First-principles data

Compound & System & Functional & Remark & Result \\
\hline
Be-substituted rocksalt CaO (1 Be_Ca per 16-f.u. cell) & R3m phase, no external stress & GGA-PBEsol & not checked against measurements & lowest zone-center optical phonon (32-atom cell, no LO-TO splitting) 144 cm-1; highest zone-center optical phonon (32-atom cell, no LO-TO splitting) 744 cm-1 \\
8-formula-unit SrZrO3 perovskite supercell with 1 Mg substituted for Zr and 2 La for Sr & space group P1, fully optimized lattice, most stable atomic arrangement found & GGA-PBEsol & not checked against measurements & lowest zone-center optical phonon (40-atom cell, no LO-TO splitting) 63 cm-1; highest zone-center optical phonon (40-atom cell, no LO-TO splitting) 762 cm-1 \\
rutile TiO2 with 1 Sc for Ti and 1 Cl for O in 16 formula units & lowest arrangement found, stress-free, space group Cm & GGA-PBEsol & not checked against measurements; the rutile cell can't hold a distortion that may lower it & lowest zone-center optical phonon (48-atom cell, no LO-TO splitting) 63 cm-1; highest zone-center optical phonon (48-atom cell, no LO-TO splitting) 817 cm-1 \\
perovskite SrZrO3 with 1 Cd for Sr in 8 formula units & stress-free, space group Pm & GGA-PBEsol & not checked against measurements & lowest zone-center optical phonon (40-atom cell, no LO-TO splitting) 60 cm-1; highest zone-center optical phonon (40-atom cell, no LO-TO splitting) 778 cm-1 \\
perovskite SrZrO3 supercell of 8 formula units with 2 Sr replaced by Gd and another 1 Sr removed & lowest-energy configuration found, zero stress, space group Pm & GGA-PBEsol & not checked against measurements & lowest zone-center optical phonon (39-atom cell, no LO-TO splitting) 61 cm-1; highest zone-center optical phonon (39-atom cell, no LO-TO splitting) 777 cm-1 \\
perovskite BaZrO3 with 2 Bi for Ba and 1 Ba vacancy in 8 formula units & lowest arrangement found, stress-free, space group P4mm & GGA-PBEsol & not checked against measurements & lowest zone-center optical phonon (39-atom cell, no LO-TO splitting) 48 cm-1; highest zone-center optical phonon (39-atom cell, no LO-TO splitting) 790 cm-1 \\
a (001) superlattice of anatase TiO2 and ZrO2 & 5 and 1 cation planes in turn, stress-free, space group C2 & GGA-PBEsol & not checked against measurements & lowest zone-center optical phonon (36-atom cell, no LO-TO splitting) 35 cm-1; highest zone-center optical phonon (36-atom cell, no LO-TO splitting) 851 cm-1 \\
anatase cell of 12 TiO2 units with 4 Mg and 8 Sb occupying Ti positions & lowest-energy config. found, stress = 0, SG Cm & GGA-PBEsol & not checked against measurements & lowest zone-center optical phonon (36-atom cell, no LO-TO splitting) 90 cm-1; highest zone-center optical phonon (36-atom cell, no LO-TO splitting) 804 cm-1 \\